crystal	space group	system	method	Sc nearest-neighbour distance in bulk [Å]	net charge on the scandium atom from Löwdin population analysis, in the bulk [e]
Mo	Im3̄m, No. 229	Sc solute substituting for Mo at the edge dislocation with Burgers vector 1/2⟨111⟩, slip vector 1/2⟨111⟩ on (110), line sense along ⟨112⟩, one defect per 7.7 Å of dislocation length	PBEsol	2.75	0.14
Ir	Fm-3m	Sc on Ir's site at the 1/2⟨110⟩ edge dislocation, Burgers vector 1/2⟨110⟩, line along ⟨112⟩, glide plane (111), one defect per 9.4 Å of line	PBEsol	2.72	0.12